With r2SCAN meta-GGA, we obtain for monoclinic Ag$_2$AuF$_6$ in P2$_1$/c a DOS at the Fermi level of 0.15 per eV per atom. Calculations on rhombohedral tin triphosphide in R-3m with r2SCAN meta-GGA yield a DOS at the Fermi level of 0.21 per eV per atom.